| crystal | space group | case | method | remark | result |
|---|---|---|---|---|---|
| Ir₃Si | I4/mcm | Rh(Ir) defect (13-fold site), x_Rh = 16.7% | TPSS | - | density of states within about 0.4 eV of the Fermi level 0.647 states/eV per atom |
| SrMg2Rh2 | I4/mmm | Li substituting for Mg, 1 in 10 | PBEsol | - | density of states within about 0.4 eV of the Fermi level 0.689 states/eV per atom |
| WAl₁₂ | Im3̄ | - | PBEsol | doubtful | density of states within about 0.4 eV of the Fermi level 0.323 states/eV per atom |
| CoMg₇Zn | P6̄ | - | PBEsol | - | density of states within about 0.4 eV of the Fermi level 0.564 states/eV per atom; energy of mixing from CoZn8 and CoMg8 in the P-62m structure -22.64 meV/atom |